Simulation summary

- ZrCrRh2 (Pmmm): PBEsol+DMFT largest long-lived d-shell local moment in the paramagnetic state 3.969 μ_B, largest instantaneous d-shell magnetic moment 4.118 μ_B
- trigonal Al3 As2 P1 (P-3m1): OFR2 volume per atom 17.4 Å3/atom
- monoclinic Co1 Cu16 Ru1 (C2/m): SOGGA density of states within about 0.4 eV of the Fermi energy 0.683 states/eV per atom, spin polarization near E_F -29.89 %, highest spin magnetic moment among all atomic sites 1.366 μ_B
- BaLaTi2S5 (P4/mmm): DFT-HSE06 density of states within about 0.2 eV of the Fermi energy 0.238 states/eV per atom
- Cs2RuF6 (Fm-3m): AM05 highest spin magnetic moment among all atomic sites 1.528 μ_B
- cubic Al6 Ba4 O12 Se1 (I-43m): WC (remark: doubtful: it includes the strain energy of another functional's geometry) formation energy from the elements -2.97 eV per atom
- dry ice (CO2): HSE06+D3 (remark: doubtful) m_h* (harmonic average over directions) 5.147 m_0
- monoclinic Ag4 Co3 Cu1 (P2/m): DFT-r2SCAN volume per atom 14.5 Å3/atom
- tetragonal Te1 V3 (I-42m): r²SCAN+D3(BJ)-ATM density of states within about 0.4 eV of the Fermi energy 0.917 states/eV per atom
- rhombohedral S2 Ti1 (R-3m): DFT-r2SCAN calculated electronic band gap 0.16 eV [experiment: S2 Ti1 (1T, P-3m1): band gap 0.17 eV]
- trigonal Mg1 O3 Zn2 (P-3m1), biaxially strained by -0.8% in the (0001) plane: DFT-r2SCAN strain energy 1.409 meV/atom, ⟨σ_∥⟩ (tension positive) -2.925 GPa
- Cr4VN3 (P63/mmc): DFT-PBEsol formation energy from the elements -0.37 eV per atom
- orthorhombic Co4 Fe3 Si1 (Cmmm): MACE-MPA-0 (machine-learned potential) E − E(P4/mmm ordering) 15.69 meV/atom
- monoclinic C5 Nb2 Ta2 (Cm), biaxially strained by -2.4% in the (001) plane: DFT-r2SCAN volume per atom 11.7 Å3/atom
- tetragonal Cu4 Si1 (I4/m): HSE12 volume per atom 12.0 Å3/atom
- TiAuAg (I4mm), on the lattice of ScAuAg: DFT-r2SCAN single-crystal elastic constant C33 152.6 GPa, single-crystal elastic constant C44 46.54 GPa, highest spin magnetic moment among all atomic sites 0.642 μ_B
- C2H8N2 (P21/c): rVV10 average electron effective mass 0.62 m_0
- rhombohedral Mn2 O6 Ti1 Zn1 (R3), biaxially strained by -0.75% in the (0001) plane: r²SCAN+rVV10 volume per atom 10.0 Å3/atom
- MoReS4 (P-3m1), at 1 GPa: rev-vdW-DF2 volume per atom 17.3 Å3/atom
- triclinic Au1 Cd1 F5 (P-1): DFT-HSE06 volume per atom 17.5 Å3/atom
- tetragonal Ag2 Ir4 Mo1 Ti1 (P-4m2): DFT-r2SCAN theoretical density 15.63 g cm⁻³, average nearest-neighbor distance 2.721 Å, a 3.846 Å, lattice constant c 8.103 Å, average nearest-neighbor distance at the 12-coordinate Ir site 2.769 Å
- orthorhombic Mg2 N3 P1 (Cmc21), biaxially strained by +2.4% in the (100) plane: DFT-HSE06 average electron effective mass 0.38 m_0
- V3Pb (Cmcm): DFT (LDA) density of states within about 0.2 eV of the Fermi energy 0.878 states/eV per atom
- trigonal Co1 H6 K2 Mg1 (P-3m1), 10 GPa: r²SCAN+rVV10 density of states within about 0.2 eV of the Fermi energy 0.286 states/eV per atom